{"formula": "HfIr", "sg": "Cmcm", "xc": "r²SCAN", "formation energy from the elements [eV atom⁻¹]": -1.02, "experimental value": "HfIr (phase not stated): formation enthalpy = -196.1 kJ/mol, or -1.016 eV/atom (crystal structure not reported)"}